{"formula": "AlScCO", "sg": "P63mc", "case": "electrons", "xc": "r²SCAN + SOC", "highest power factor normalised by the relaxation time at 300 K [×10¹⁰ W/(m K² s)]": 19, "highest power factor normalised by the relaxation time at 600 K [×10¹⁰ W/(m K² s)]": 60, "highest power factor normalised by the relaxation time at 900 K [×10¹⁰ W/(m K² s)]": 100}